DFT results

r²SCAN predicts that an interstitial Ar atom in rhombohedral perovskite lanthanum aluminate has a distance from the Ar atom to its nearest neighbour, Al (charge +2) of 2.24 Å and a distance from the Ar atom to its nearest neighbour, O (charge 0) of 2.31 Å.